Calculated properties

## Am6HfO12 (space group R-3, #148)
r2SCAN results
volume: 14.6 Å³ per atom

## BaSrS2 (space group P4/mmm, #123)
r2SCAN+rVV10 results
volume: 30.1 Å³ per atom

## Ta4SnB3 (space group P63/mmc)
r2SCAN results
states at Fermi level with spin-orbit coupling: 0.23 per eV per atom

## Na3Li2PuO6 (space group C2/m, #12)
r2SCAN+U results
volume: 11.2 Å³ per atom

## AuNb8Se20 (space group C2/m)
r2SCAN+rVV10 results
mean Bader charge (Au): 0.04 e
mean Bader charge (Nb): 1.56 e
mean Bader charge (Se): -0.62 e

## RuAgZn (space group P4/nmm)
r2SCAN results
wavelength (dip in reflectance): 480 nm
reflectance (dip in reflectance): 59 %

## Ti2GeN (space group R-3m)
r2SCAN results
states at the Fermi level per eV per atom of its element (Ti 3d): 0.90
states at the Fermi level per eV per atom of its element (Ge 4s): 0.034
states at the Fermi level per eV per atom of its element (Ge 4p): 0.24
states at the Fermi level per eV per atom of its element (N 2p): 0.050

## Ni6InAl (space group P4/mmm, #123)
r2SCAN results
volume: 11.8 Å³ per atom

## BaSrSnGe (space group Amm2, #38)
r2SCAN results
elastic constant (C44): 18.2 GPa
elastic constant (C55): 18.2 GPa
elastic constant (C66): 37.2 GPa

## Cr2Ti2O7 (space group C2/m, #12)
r2SCAN+U results
distance to the next valence band of its spin: 0.10 eV

## Sr2CoScO5 (space group P21)
r2SCAN results
mean spins with what they induce (Co): 3.8 μB

## Ta3Al3C (space group Fd-3m, #227)
r2SCAN results
nearest neighbours (Ta–C): 2.21 Å
nearest neighbours (Al–Al): 2.57 Å

## TaW (space group P-1, #2)
r2SCAN results
states at the Fermi level: 0.75 per eV per atom

## Ni2ZrSb (space group P6_3/mmc, #194)
r2SCAN results
electrons per atom (filled shells, Ni 3d): 8.9
band centre from the Fermi level (filled shells, Ni 3d): -2.07 eV
electrons per atom (filled shells, Zr 4d): 3.2
band centre from the Fermi level (filled shells, Zr 4d): -2.59 eV
electrons per atom (filled shells, Sb 5s): 1.5
band centre from the Fermi level (filled shells, Sb 5s): -10.82 eV

## Rb4OsO4 (space group C2/m, #12)
r2SCAN shifted to the HSE06 gap results
refractive index at long wavelengths: 1.87
electronic permittivity: 3.48
refractive index at 589 nm: 1.95
birefringence at long wavelengths: 0.180
birefringence at 589 nm: 0.212
onset of direct absorption at 1 per μm: 2.21 eV

## Ba6RhF (space group C2/m, #12)
r2SCAN+rVV10 results
nearest neighbours (Ba–F): 2.88 Å
nearest neighbours (Ba–Rh): 3.01 Å